Compound  Space group  System  Functional  Remark  Result
tetragonal K2SrH2Br2  #123  pressure: 8 GPa  PBE+D3  -  cell volume per atom 23.6 Å³/atom
orthorhombic Hf2ZrMoSi4  #47  -  DFT (PBE)  -  density 8.048 g/cm³; mean nearest-neighbour distance 2.666 Å; lattice parameter a 3.759 Å; b lattice parameter 4.727 Å; lattice constant c 7.623 Å; mean distance d_avg of the 4 nearest atoms from the Zr site 2.670 Å
Hf2TiO6  Immm  -  DFT (PBE)  -  lattice parameter a 3.562 Å; b lattice parameter 5.013 Å; lattice constant c 10.58 Å; density 8.800 g/cm³; mean nearest-neighbour distance 2.138 Å
monoclinic Mg2CdSnO4  #6  pressure: 4 GPa  HSE06@PBE  doubtful: the cells may differ in a second way, such as a distortion that only some of them made, so their differences needn't come from the stated change  calculated min. direct gap 1.915 eV
hexagonal Bi2GaInO6  #187  -  PBE0@PBE  -  calculated min. direct gap 3.828 eV
Mg5CdO6  P2/m  on the lattice of Mg5ZnO6  DFT (PBE)  -  CBM effective mass 0.34 m₀
orthorhombic ordered MoS0.5Se1.5  #44  ε_biax = +1% in the (010) plane  r2SCAN+D3(BJ)  -  cell volume per atom 20.1 Å³/atom
tetragonal K2ZnHgBr6  #123  pressure: 4.5 GPa  DFT (PBE)  -  cell volume per atom 29.0 Å³/atom